formula & space group & system & functional & remark & result \\
\hline
monoclinic Ac3 Cu2 Ge4 & C2/m, No. 12 & - & Ziman's formula (on r²SCAN's electron-phonon coupling, with PBEsol's spin-orbit correction) & - & (1/ρ)(dρ/dT) of the phonon-limited resistivity at 300 K in r2SCAN with any SOC correction 0.350 % per K \\
tetragonal Cu1 Ga1 Mg2 S4 & I$\bar{4}$2m, No. 121 & - & r2SCAN meta-GGA & - & LTC in the direction of easiest heat flow at 300 K from the phonon Boltzmann equation at the r2SCAN level 6.85 W m⁻¹ K⁻¹; lattice thermal conductivity enhancement on isotopic purification at 300 K (r2SCAN) 1.09 % \\
rhombohedral Ca4 Se3 & R$\bar{3}$m, No. 166 & - & r²SCAN+rVV10 & - & average volume per atom 28.6 A^3/atom \\
orthorhombic Ga1 Hg1 Sb1 Te1 & Pmn2$_{1}$, No. 31 & temperature: 300, grain: 20 & Boltzmann equation in r²SCAN+rVV10 & without scattering by electrons & mean κ$_{lat}$ at T = 300 K obtained by solving the phonon Boltzmann equation with r2SCAN force constants 1.07 W m⁻¹ K⁻¹; lowest directional κ$_{L}$ at 300 K (r2SCAN, phonon BTE) 0.62 W m⁻¹ K⁻¹; highest-to-lowest directional ratio of lattice thermal conductivity κ$_{l}$ at 300 K obtained by solving the BTE with r2SCAN force constants 2.66; average lattice thermal conductivity at 300 K for a grain size of 20 nm (r2SCAN+rVV10) 0.546 W m⁻¹ K⁻¹ \\
orthorhombic Hg5 Tm1 & Cmmm, No. 65 & - & r2SCAN meta-GGA & - & compression modulus 57 GPa \\
LaMg5Ir2 & Immm & - & r²SCAN, with independent particles & - & thin-film extinction coefficient (k) at λ = 193 nm 1.60; optical constant n of the film at a wavelength of 193 nm 1.01; layer thickness d (OD = 3, λ = 193 nm) 71 nm \\
tetragonal Al4 C2 S1 Se1 & I$\bar{4}$, No. 82 & - & HSE06 hybrid DFT & - & theoretical smallest direct band-gap energy E$_{g}$,dir 2.29 eV; theoretical band gap in the presence of spin-orbit coupling 2.25 eV \\
tetragonal B2 C2 Ca1 & I4/mcm, No. 140 & - & r2SCAN meta-GGA & - & E$_{form}$ -0.43 eV/atom \\